Calculated properties

Calculations on the etch step (*Si)Si(OH)3 + OH(g) → *Si• + Si(OH)4(g) (OH• breaking the last Si-Si back bond; once the site has reacted with 2 H2O) on Si(110), with one H on each top Si atom (1.25 nm² cell) with HSE06-D3(BJ)//r2SCAN+rVV10 (remark: not checked against measurements) yield a ΔE_rxn (separated reactants → separated products) of -4.18 eV.